Simulation summary

Formula	Symmetry	Case	lab value	Method	Remark	Result
Ru2PtNiAl4	P4/mmm	Co substituting for Ni, 1 in 4	-	DFT (PBEsol)	-	density of states N(E) averaged over approximately E<sub>F</sub> ± 0.4 eV 0.374 states/eV per atom; spin polarisation of the electronic states near the Fermi level -2.21 %; total magnetization of the cell 0.309 μB; maximum site-projected spin moment 0.237 μB
Pt<sub>4</sub>Sn	C2/c	neutral Pt vacancy (11-fold site), 30-atom cell	-	r2SCAN meta-GGA	-	density of states N(E) averaged over approximately E<sub>F</sub> ± 0.4 eV 0.569 states/eV per atom
RhAl3	P63/mmc	Ga substituting for Al (3-fold site), 1 in 24	-	DFT (PBEsol)	-	substitutional energy 0.31 eV
Si<sub>7</sub>GeSn<sub>6</sub>	Imm2	Mg substituting for Sn (site 6 of 6), 1 in 12	-	HSE06 hybrid DFT	-	theoretical electronic gap between occupied and empty levels 0.000 eV
ordered ZnS<sub>0.8</sub>Te<sub>0.2</sub>	I-4	-	-	HSE06 hybrid DFT	-	theoretical largest energy gap near the Fermi level 2.958 eV; theoretical electronic gap between occupied and empty levels 2.958 eV
GaAl<sub>2</sub>PSb<sub>2</sub>	Cm	(010) face, 10.5 Å film	-	DFT (PBEsol)	-	ionization energy 4.99 eV
Sr<sub>2</sub>YS<sub>3</sub>	P-3m1	neutral S vacancy (next to 6 Sr), 24-atom cell, from the pure elements	-	SOGGA	doubtful: it includes the strain energy of another functional's geometry	formation energy 4.56 eV
Cd2CuP2O8	P-1	-	-	DFT (PBEsol)	-	maximum site-projected spin moment 0.626 μB
NaAlSe<sub>2</sub>	I4/mcm	(100) face, 11.3 Å film	-	HISS	-	ionization energy 7.08 eV
orthorhombic barium titanium oxide	-	-	BaTiO3 (tetragonal, P4mm): band gap 3.2 eV	M06-SX	-	theoretical largest energy gap near the Fermi level 4.192 eV; theoretical electronic gap between occupied and empty levels 4.192 eV
In3AlO6	P-6m2	P substituting for O (next to 4 In), 1 in 18	-	HSE06 hybrid DFT	doubtful: it includes the strain energy of another functional's geometry	substitutional energy 5.42 eV
Ti3Te4	C2/m	(110) surface, 10.7 Å film	-	HSE06 hybrid DFT	-	E<sub>vac</sub> − E<sub>F</sub> 4.48 eV
HfPtNiIn	-	(110) film, about 9 Å thick	-	DFT (PBEsol)	-	unit-cell parameter a 4.521 Å; cell length b 6.394 Å; nearest-neighbor distance averaged over all atoms 2.644 Å; distance between the outermost atomic planes 7.209 Å
PtAu<sub>3</sub>In<sub>2</sub>	C2/m	(100) face, 12.7 Å film	-	DFT (PBEsol)	-	E<sub>vac</sub> − E<sub>F</sub> 4.58 eV
Sc<sub>2</sub>Ti<sub>2</sub>Sn<sub>2</sub>O	I4/mmm	(100) face, 8.2 Å film	-	r2SCAN meta-GGA	-	E<sub>vac</sub> − E<sub>F</sub> 3.66 eV
Zr<sub>4</sub>RhCo	I422	Sc substituting for Zr, 1 in 16	-	HSE06 hybrid DFT	-	substitutional energy -0.07 eV